orthorhombic calcium titanium trioxide (001) surface, 10.7-Å-thick slab by HSEsol -> electron affinity 3.04 eV
ZnCdSe2 (100) surface in Pmn21, orthorhombic, 6.2-Å-thick slab by optPBE-vdW -> electron affinity 4.31 eV
SrYAuSe3 in P21/m, (010) surface, 10.2 Å film by GAM -> electron affinity 3.85 eV
CoTiRhSe4 in Cm, (010) surface, 7.0 Å film by r²SCAN -> electron affinity 5.03 eV
InAl2P2Sb in I-4m2, (100) surface, 4.1 Å film by PBEsol -> electron affinity 3.62 eV
beta-plumbic oxide (110) surface, 10.6-Å-thick slab by HSEsol -> electron affinity 7.45 eV
Al2MgGeO6 (010) surface in C2/c, monoclinic, 10.2-Å-thick slab by HISS -> electron affinity 2.95 eV
InSiTe3 in C2/m, monoclinic, ultrathin sheet, 1L nanosheet by HISS -> electron affinity 4.25 eV
ThTlTe2Br in P21/m, (010) surface, 4.4 Å film by r²SCAN -> electron affinity 3.36 eV
Zn2STe (11-20) surface in R3m, rhombohedral, 8.1-Å-thick slab by SCAN -> electron affinity 3.47 eV
CsBiSTe in R3m, (11-20) surface, 8.7 Å film by LDA -> electron affinity 2.56 eV
InGa5Se2S4 in Cm, sheet, 2 layers by rVV10 (remark: doubtful) -> electron affinity 4.95 eV
CaLa2ThN4 in I4/mmm, (100) surface, 10.2 Å film by HSEsol -> electron affinity 1.33 eV
Zn5SSe2Te2 (010) surface in Cm, monoclinic, 6.1-Å-thick slab by SOGGA (remark: doubtful: the result may owe much to the strain of another method's geometry) -> electron affinity 3.58 eV
Ba2SiO4 in P21/m, (010) surface, 14.2 Å film by HLE16 -> electron affinity 1.91 eV
Y2MgGeO6 (11-20) surface in R-3, rhombohedral, 10.8-Å-thick slab by optB86b-vdW -> electron affinity 2.99 eV
radium telluride (001) surface in Fm-3m, cubic, 10.7-Å-thick slab by LAK -> electron affinity 2.16 eV
VCuK2S4 (100) surface in Fddd, orthorhombic, 4.0-Å-thick slab by PBEsol -> electron affinity 3.75 eV
LiNaTe (100) surface in P4/nmm, tetragonal, 11.2-Å-thick slab by WC -> electron affinity 2.74 eV
TiGeO4 (100) surface in I-4m2, tetragonal, 9.3-Å-thick slab by LDA -> electron affinity 4.81 eV
TiScLa2O6 (010) surface in P21/c, monoclinic, 5.7-Å-thick slab by r2SCAN+D3(BJ)-ATM -> electron affinity 1.95 eV
CoCaF4 (001) surface in I41/a, tetragonal, 10.9-Å-thick slab by HSE06 -> electron affinity 2.21 eV
HgMgS2 (010) surface in Pmc21, orthorhombic, 14.0-Å-thick slab by HSE06 -> electron affinity 4.38 eV
SnCuScS3 (110) surface in Cmc21, orthorhombic, 10.8-Å-thick slab by PBEsol -> electron affinity 3.94 eV